Calculated properties

Compound  System  Functional  Remark  ¹⁷O Fermi contact term [MHz]  ¹⁷O dipolar hyperfine coupling T (A∥ = a_iso + 2T) [MHz]  Quadrupolar coupling constant χ of oxygen-17 [MHz]  Atomic spin population (Voronoi partitioning) [electrons]
m-HfO2  C at the O position complexed with Ti at the Hf position (C_O–Ti_Hf), charge +1, spin 1/2, on the O site with 3 Hf at a mean 2.08 Å, about C1 symmetry, nucleus: O with 1 C at 1.39 Å, 1 Ti at 2.06 Å and 2 Hf at 2.34 to 2.56 Å, 1.39 Å from the atom with the most spin  PBEsol on HSE06 geometries  this charge is never the stable one  -6.84  -18.0  -6.42  0.113